tungsten trisulfide in P6/mmm
functional: PBE
volume: 28.0 Å³/atom